Computed values

* diamond (C), complex formed by a substitutional Si impurity and a native C interstitial, in its lowest form at each charge: HSE06 (+1/0) defect level above the top of the valence band 0.92 eV, pressure coefficient of the (+1/0) transition level relative to the valence band maximum 1 meV/GPa, d[E_C − ε(+1/0)]/dP 5 meV/GPa
* In2O3 with an amorphous structure, In atom (with a share of the trapped electrons; neighbours O at 2.08, 2.13, 2.17 and 2.59 Å; nearest metal In at 2.89 Å; 1.43 Å from the defect) at an O vacancy with one H 3.3 Å away (charge -1; as H on metal; the missing O was bonded to 3 In; the metals nearest to the vacant site are In at 1.4 Å, In at 1.9 Å, In at 2.3 Å, In at 3.1 Å and In at 3.8 Å): LAK on r2SCAN geometries (remark: such values missed their lab check, which had only other elements; a learned potential made the glass; metals trap two of the electrons, and in HSE06 such forms are almost never as stable as charge +1) ¹¹⁵In quadrupolar coupling constant C_Q 247 MHz, η_Q 0.76
* m-HfO2, complex formed by a substitutional F impurity at the O site and a substitutional Nb impurity at the Hf site, charge 0, spin 1, on the O site with 3 Hf at a mean 2.08 Å, about C1 symmetry, nucleus: Hf with 7 O at 2.05 to 2.26 Å, 3.35 Å from the atom with the most spin: HSE06 Voronoi spin population of the atom 0.006 electrons, N_d↑ − N_d↓ in the atom's PAW sphere 0.005 electrons
* non-crystalline Ga-Zn oxide of metal composition Ga:Zn = 2:1, O atom (bonded to 2 Ga and 1 Zn; 2.79 Å from the defect) at an O vacancy holding one H (charge +1; as H on metal; the missing O was bonded to 2 Ga and 1 Zn; nearest metals Ga at 1.9 Å, Zn at 2.0 Å, Ga at 2.5 Å, Ga at 2.5 Å and Zn at 3.5 Å): r²SCAN (remark: not checked against measurements; a learned potential made the glass; includes a lasting rearrangement of the glass; without the cell's charged background, about 0.2 eV higher per unit of positive charge; with the core hole its sign may differ) initial-state chemical shift of the O 1s binding energy from its mean in the defect-free film 0.08 eV, O 1s binding energy shift in the initial-state approximation, relative to the same atom without the defect 0.01 eV
* Zr adatom on freestanding 1T-PtSe2 (monolayer) with an isolated Pt vacancy: HSE06+rVV10 on r2SCAN+rVV10 geometries (remark: the same calculation in r2SCAN+rVV10 missed its lab check; may not be converged; the atom pulls one of the sheet's from its place) energy at the penetration transition state, referenced to the free atom -6.55 eV, energy at the through-sheet saddle point with respect to an adatom on the defect-free sheet -2.97 eV
* gaseous ZnEt2(NCMe), name: (acetonitrile)diethylzinc: binary-encounter-Bethe (BEB) theory on Hartree-Fock orbitals with an ωB97M-V threshold (remark: this method missed its lab check) maximum of the total ionization cross section σ_ion(E) for electron collisions 20.7 Å²
* rhombohedral TiBaO3, substitutional Zr impurity at the Ti site: r²SCAN minimum Zr–O interatomic distance in charge state 0 2.06 Å, displacement of Zr from the lattice site in charge state 0 0.15 Å
* reaction Cu(cyclo[CCHCHCHCH])* → Cu* + cyclo[CCHCHCHCH]* on Al/Cu-terminated η2-CuAl(001) (axes b < c < a): RPBE//rev-vdW-DF2 activation energy (E_a) relative to the adsorbed reactant state 0.58 eV
* bare Si0.5Ge0.5(100), with buckled dimers (p(2×2)), C atom (in C2H5; bonded to 3 H and C) of reacted ZnEt2 (split into C2H5Zn (on Ge) and C2H5 (on Si)), coverage 0.82 per nm²: r2SCAN ΔSCF on r2SCAN+rVV10 geometries (remark: not checked against measurements; one random arrangement of the alloy; other products may be lower) ΔE_B(C 1s) versus C bonded to 3 H and C in ZnEt2 vapour -0.97 eV, initial-state part of the C 1s shift (relative to C bonded to 3 H and C in gaseous ZnEt2) 0.83 eV, final-state contribution to the C 1s core-level binding-energy shift relative to C bonded to 3 H and C in gas-phase ZnEt2 -1.80 eV
* non-crystalline In-Zn oxide of metal composition In:Zn = 2:1, O atom (bonded to 2 In and 2 Zn; 3.85 Å from the defect) at interstitial H (charge +1; as a hydroxyl; nearest metals Zn at 2.4 Å, In at 2.6 Å, In at 2.7 Å, In at 2.7 Å and Zn at 3.0 Å): r²SCAN (remark: such values missed their lab check; a learned potential made the glass; includes a lasting rearrangement of the glass) C_Q(¹⁷O) -3.15 MHz, η_Q 0.41
* GaAs, complex formed by a substitutional Si impurity at the Ga site and a vacancy on the Ga sublattice, charge 0, Cs symmetry: RPBE at r2SCAN's lattice (remark: the ground state's spin is unsure) average distance between the defect Si and its 4 neighbouring As atoms in a supercell of 64 lattice sites sampled at a single k-point 2.401 Å
* Au transport along the Σ11 (113)/[1-10] symmetric tilt grain boundary in face-centred cubic Rh: r²SCAN (remark: this method missed its lab check) substitutional Au energy relative to the most stable Au site there 0.00 eV, E(Au_Rh + V_Rh pair) − E(most stable Au state there) 1.28 eV
* H2O2 oxidation of the Si–H bond in Si(OSiH3)(SiH3)2-H in water in the presence of HCl (cluster model of native oxide on Si), 3 further explicit waters, etchant at 1 mol/L, its parts already together, an alternative to the lowest path found, one-step oxidation: ωB97M-V/SMD//B3LYP-D4 (remark: this method missed its lab check; probably too high, as this functional overestimates saddles with a long O-O bond) effective activation Gibbs energy at 25 °C (maximum rise above the lowest preceding minimum, reactants included) 130.2 kJ mol⁻¹
* rutile SnO2 (P4_2/mnm, #136), complex formed by a substitutional Zn impurity at the Sn site and a vacancy on the O sublattice, charge +1, spin 1/2, about Cs symmetry, nucleus: Sn with 6 O at 2.04 to 2.08 Å, 4.77 Å from the atom with the most spin, mean of 2 alike: HSE06 (remark: the isotropic part lacks core polarization) isotropic ¹¹⁹Sn hyperfine coupling constant A_iso 13.1 MHz, anisotropic ¹¹⁹Sn hyperfine coupling constant b (A∥ = a + 2b) -1.17 MHz
* Si(100)-(2×1):H (one H per dimer atom), reaction Si-H* + Zr(NEtMe)4 → Si-Zr(NEtMe)3* + HNEtMe (ligand exchange on a hydrogen-ended surface), 1.18 nm² cell: HSE06-D3(BJ)//r2SCAN+rVV10 (remark: not checked against measurements; crowded by its periodic images; the saddle covers only part of the step) reaction barrier with respect to the adsorbed initial state 0.48 eV, E(TS) − E(separated reactants) -0.48 eV, reverse activation barrier E_a,r with respect to the adsorbed products 0.40 eV
* gas-phase ligand exchange Ir(acac)(cod) + SiH3N(CH3)2 → Ir(N(CH3)2)(cod) + SiH3OC(CH3)(CHC(CH3)(O)), acac: acetylacetonate, cod: 1,5-cyclooctadiene: PBE0-D3(BJ)//ωB97X-D3(BJ) (remark: not checked against measurements) Δ_rH(298 K) 165.4 kJ mol⁻¹
* Si-C bond rupture in the Si(OH)3-CF3 model cluster by OH⁻(aq), representing a pristine or plasma-processed low-k film, 3 further explicit waters, etchant at 1 mol/L, associative path: ωB97M-V/SMD//B3LYP-D4 (remark: this method missed its lab check) electronic energy change on forming the reactant complex from the isolated reactants -112.8 kJ mol⁻¹, TS1 electronic energy relative to infinitely separated reactants (Si-O bond forming, H transferring) -64.7 kJ mol⁻¹, relative electronic energy of the adduct intermediate (separated reactants set to zero) -129.6 kJ mol⁻¹, E_elec(TS2, Si–C breaking and H transfer) − E_elec(separated reactants) -81.7 kJ mol⁻¹, electronic energy of the post-reaction complex with respect to the separated reactants -202.5 kJ mol⁻¹
* amorphous In-Zn oxide (In:Zn = 1:2), Zn atom (bonded to 4 O; 3.98 Å from the defect) at an O vacancy holding one H (charge +1; as H on metal; the missing O was bonded to 1 In and 3 Zn; nearest metals Zn at 1.9 Å, Zn at 1.9 Å, In at 2.4 Å, Zn at 2.8 Å and In at 3.0 Å): LAK on r2SCAN geometries (remark: such values missed their lab check; a learned potential made the glass; includes a lasting rearrangement of the glass) ⁶⁷Zn quadrupolar coupling constant C_Q 38.5 MHz
* pristine Ru(0001), surface Ru atom (bonded to 9 Ru, and to Ti of the adsorbate; level with the adsorbate-free surface's top heavy atom) beside intact adsorbed TiF4, coverage 0.99 per nm²: r2SCAN+rVV10 minimum Ru–Ru bond length 2.57 Å, longest Ru-Ru bond distance 2.82 Å, length of the Ru-Ti bond to the adsorbed species 2.47 Å
* P-4m2 phase of GaAlAs2 with zinc substituted for 3.12% of its aluminum atoms (3.4×10²⁰ dopants per cm³), ordered alloy, periodic array of neutral dopants, at the undoped r2SCAN lattice, no spin-orbit coupling: TASK on r2SCAN geometries (remark: not checked against measurements) VBM energy of the doped crystal relative to the pristine VBM, after alignment at the host cores 0.080 eV, fraction of spectral weight preserved at the valence band edge 93 %, Zn share of the VB edge 2.1 %, E_C(doped) − E_C(undoped) with the host cores aligned 0.031 eV, Bloch spectral weight of the CB edge 99 %, Zn contribution to the conduction band minimum 0.1 %
* gaseous Mg(iPr)2, name: diisopropylmagnesium: binary-encounter-Bethe (BEB) theory on G0W0 levels//ωB97X-D3(BJ) (remark: not checked against measurements) total EI cross section (50 eV) 21.6 Å², total EI cross section (70 eV) 22.2 Å², total EI cross section (100 eV) 21.1 Å², total EI cross section (200 eV) 16.2 Å², total EI cross section (500 eV) 9.24 Å², total EI cross section (1000 eV) 5.54 Å²
* amorphous Si2N2O with 1.7 NH2, 3.4 OH and 3.4 NH per nm², reaction NH2* + N2H4 → NHNH2* + NH3 (surface group's replacement), 1.18 nm² cell: r2SCAN+rVV10 (remark: one patch of a glass that a learned potential made) saddle-point distance R(H···N) of the bond formed in the reaction 1.23 Å, saddle-point distance R(Si···N) of the bond formed in the reaction 1.99 Å, TS bond length of the scissile N-H bond 1.36 Å, TS bond length of the scissile Si-N bond 1.91 Å, lower bound on the magnitude of the unstable-mode frequency at the transition state 1166 cm-1
* chlorinated α-Al2O3(0001) (5.1 nm⁻² terminal Cl, 5.1 nm⁻² μ-OH), reaction O-H* + Zr(NMe2)4 → O-Zr(NMe2)3* + HNMe2 (first ligand exchange), 1.37 nm² cell: HSE06-D3(BJ)//r2SCAN+rVV10 (remark: r2SCAN+rVV10 missed its lab check on barriers; a higher saddle may lie on the way; a lower path may exist) activation energy referenced to an intermediate 3.63 eV, apparent barrier referenced to separated reactants 0.97 eV, E_a,rev (from an intermediate) 2.76 eV
* α-quartz SiO2, complex formed by a substitutional Hf impurity at the Si site and a substitutional S impurity at the O site, charge +3, spin 1/2, about C1 symmetry, nucleus: O with 1 S at 1.58 Å and 1 Si at 1.74 Å, 1.58 Å from the atom with the most spin: r2SCAN on HSE06 geometries (remark: in a test radical the isotropic part was over 25% off the all-electron value) ¹⁷O isotropic hyperfine coupling constant -30.2 MHz, anisotropic ¹⁷O hyperfine coupling constant b (A∥ = a + 2b) -30.6 MHz
* MoP (P-6m2, #187), migration of the B interstitial, in the slowest direction, within the (001) plane: r2SCAN+rVV10 + harmonic transition-state theory on rescaled r2SCAN geometries and vibrations (remark: not checked against measurements; most of the impurity would be trapped at vacancies, so a measured diffusivity would be lower) log₁₀[D(100 °C)/(m² s⁻¹)] -29.9, log₁₀[D(400 °C)/(m² s⁻¹)] -19.5, log₁₀[D(800 °C)/(m² s⁻¹)] -14.7, diffusion E_a (local Arrhenius slope, 400 °C) 1.72 eV, base-10 logarithm of the Arrhenius prefactor for diffusion in m²/s at 400 °C -6.6
* gaseous Ir(PMe3), name: (trimethylphosphine)iridium: G0W0@ωB97X-D3(BJ)//ωB97X-D3(BJ) (remark: not checked against measurements) IE of occupied level 7, numbered from the top with degenerate levels merged 12.1 eV, IE of occupied level 8, numbered from the top with degenerate levels merged 13.8 eV, IE of occupied level 9, numbered from the top with degenerate levels merged 14.3 eV, IE of occupied level 10, numbered from the top with degenerate levels merged 15.0 eV, IE of occupied level 11, numbered from the top with degenerate levels merged 15.5 eV, IE of occupied level 12, numbered from the top with degenerate levels merged 18.1 eV
* ordered Mg0.5Zn0.5Se (P-4m2, #115), Cr interstitial, an ordered alloy: r2SCAN+rVV10 with HSE06 band edges (remark: a lower state may be missing; less sure for a partly filled d or f shell; the host's gap may be too narrow) (+2/+1) defect level above the top of the valence band 0.80 eV, (+2/+1) defect level below the bottom of the conduction band 2.14 eV, (+1/0) defect level above the top of the valence band 2.86 eV, (+1/0) defect level below the bottom of the conduction band 0.08 eV
* the aqueous equilibrium [B(C3H3O4)(OH)2(H2O)] ⇌ [B(C3H2O4)(OH)2]⁻ + H2O + H⁺, ligand, in any protonation state: malonate: ωB97M-V/SMD//B3LYP-D4 with 12 explicit outer waters (remark: this method missed its lab check; the method's mean absolute error on like measurements is 1.6 log units) pK_a at 25 °C -3.3, standard reaction Gibbs energy at 25 °C -18.8 kJ mol⁻¹
* amorphous multicomponent oxide with In, Ga and Zn cations in a mole ratio of 5:1:6, Zn atom (bonded to 4 O; 3.20 Å from the defect) at an O vacancy holding two H (charge +2; as one H on metal and a hydroxyl; the missing O was bonded to 4 Zn; nearest metals Zn at 1.9 Å, Zn at 1.9 Å, Zn at 2.0 Å, Zn at 2.0 Å and Ga at 3.6 Å): LAK on r2SCAN geometries (remark: such values missed their lab check; a learned potential made the glass; the sign means little, as η is near 1) ⁶⁷Zn quadrupolar coupling constant C_Q 11.5 MHz
* a free-standing (111) film of 6 cation layers cut from monoclinic (P21/c) ZrO2, bare, doped with 1 La for Zr and 1 interstitial H per 49 Å² cell, dopants in the second cation layer: r2SCAN+rVV10 (remark: not checked against measurements) average bond-vector change from doping in cation layer 1, counting from the doped side 0.39 Å, average bond-vector change from doping in cation layer 2, counting from the doped side 0.33 Å, average bond-vector change from doping in cation layer 3, counting from the doped side 0.08 Å, average bond-vector change from doping in cation layer 4, counting from the doped side 0.02 Å, average bond-vector change from doping in cation layer 5, counting from the doped side 0.01 Å, average bond-vector change from doping in cation layer 6, counting from the doped side 0.00 Å
* monoclinic HfO2(010) between TiN(001) electrodes, O atom (bonded to 1 Si at 1.61 Å and 1 Hf at 2.00 Å with an angle of 141°; bonded to the added Si; 4.1 Å into the monoclinic HfO2(010) from the electrode's outer plane) at Si on Hf's site (3.1 Å into the monoclinic HfO2(010) from the electrode's outer plane) in a stack: LAK ΔSCF on r2SCAN geometries (remark: atoms' shifts narrowly missed their lab check; one small model of the interface; the stack has a lower, rebuilt form; includes a wider rearrangement of the stack; the oxide's binding energies are probably too high) O 1s CEBE (zero at E_F, scale calibrated to one measured line) 532.25 eV
* Cl-for-Mo substitution at the coincidence interface of TiN(001) on tetragonal MoSi2(110), substituting for Mo 0.7 Å from the interface plane, one solute atom per 1.06 nm², matched at 6:12 surface cells, rotated by 1.7°, TiN strained by 2.7% and -3.8%: r²SCAN (remark: not checked against measurements; an idealized interface, with no sites tried inside the TiN; the solute relaxes over 1 Å off that site) segregation energy E_seg (zero: solute substituting in bulk MoSi2, negative: bound) -2.89 eV